Calculated properties

* orthorhombic ordered Hf0.5Zr1.5N [Cmmm, #65], substitutional Nb on the Hf site (NbHf), 1 in 4: PET-OMat-S (machine-learned potential) energy of substitution 0.6 eV